DFT results

At the HSE06 level, ScCuZnP2 [P3m1] shows a computed minimum direct band gap of 1.07 eV.

At the r2SCAN+rVV10 level, orthorhombic CrICl [Pmmn] shows a computed minimum direct band gap of 1.23 eV.